{"compound": "ZrCrCN", "space_group": "R3m, #160", "method": "MS1", "remark": "not the ground state", "magnetic moment [μB/atom]": 0.69}
{"compound": "VWTe4", "space_group": "R3m, #160", "method": "HSE", "magnetic moment [μB/atom]": 0.17}
{"compound": "ZrVS3Te", "space_group": "P3m1, #156", "system": "fixed HfZrS3Te cell", "method": "LDA", "magnetic moment [μB/atom]": 0.20}
{"compound": "AlNiAgTi", "space_group": "F-43m, #216", "system": "fixed TiRhNiAl cell", "method": "HSE12s", "magnetic moment [μB/atom]": 0.06}
{"compound": "PdEuGe3", "space_group": "I4mm, #107", "system": "fixed EuNiGe3 cell", "method": "N12", "magnetic moment [μB/atom]": 1.35}
{"compound": "VWS4", "space_group": "Amm2", "system": "on the lattice of NbWS4", "method": "r2SCAN+rVV10", "magnetic moment [μB/atom]": 0.16}
{"compound": "Cr2NiAu3Pd2", "space_group": "Fmmm", "method": "BEEF-vdW", "magnetic moment [μB/atom]": 0.96}
{"compound": "Mn2Ni3Co", "space_group": "P2/m, #10", "system": "fixed CoNi3Al2 cell", "method": "GGA-PBEsol", "magnetic moment [μB/atom]": 1.74}
{"compound": "Pt8Mn", "space_group": "I4/mmm, #139", "system": "[100]–[001] shear strain: +2.25%", "method": "r²SCAN", "magnetic moment [μB/atom]": 0.59}
{"compound": "Al2PdIr2FeTi2", "space_group": "P-4m2, #115", "system": "biaxial ε_∥ = -2%, (001) plane", "method": "LAK", "magnetic moment [μB/atom]": 0.10}
{"compound": "cubic spinel V2MgO4", "system": "biaxial ε_∥ = +3%, (001) plane", "method": "r²SCAN", "remark": "not the ground state", "magnetic moment [μB/atom]": 0.57}
{"compound": "MnTiTe4", "space_group": "P-3m1, #164", "system": "under 0.5 GPa pressure", "method": "LDA", "magnetic moment [μB/atom]": 0.44}
{"compound": "CuCeOS", "space_group": "P4/nmm, #129", "method": "LDA", "magnetic moment [μB/atom]": 0.24}
{"compound": "Co3IrHf2", "space_group": "R-3m, #166", "method": "PBEsol+SOC", "magnetic moment [μB/atom]": 0.48}
{"compound": "NiHg", "space_group": "Pm-3m, #221", "system": "fixed AuNi cell", "method": "WC", "magnetic moment [μB/atom]": 0.00}
{"compound": "PdFe4V", "space_group": "F-43m, #216", "method": "rev-vdW-DF2", "remark": "doubtful", "magnetic moment [μB/atom]": 0.96}
{"compound": "Co3N", "space_group": "P6322", "system": "+0.75% uniaxial strain along [0001]", "method": "LDA", "magnetic moment [μB/atom]": 0.57}
{"compound": "AlNiCo2", "space_group": "P4/mmm, #123", "system": "uniaxial strain ∥ [110]: -1%", "method": "r²SCAN", "magnetic moment [μB/atom]": 0.78}
{"compound": "AuFeMnC", "space_group": "P2/m, #10", "method": "HSE", "magnetic moment [μB/atom]": 1.54}
{"compound": "L12 Pt3V", "method": "HSE", "magnetic moment [μB/atom]": 0.32, "measured": "saturation moment per atom = 0.0253 μB (Cu3Au type, atomically ordered)"}
{"compound": "CdCrSn", "space_group": "P4/nmm", "method": "LDA", "magnetic moment [μB/atom]": 0.00}
{"compound": "vanadium disulfide (VS2)", "space_group": "R-3m, #166", "system": "biaxial ε_∥ = -0.8%, (0001) plane", "method": "PBEsol+SOC", "magnetic moment [μB/atom]": 0.00}
{"compound": "CuNi2Co", "space_group": "P4/mmm, #123", "system": "fixed CoPt2Cu cell", "method": "HSE", "magnetic moment [μB/atom]": 0.99}
{"compound": "Fe2PbO4", "space_group": "Fd-3m", "method": "MS2", "remark": "not the ground state", "magnetic moment [μB/atom]": 0.29}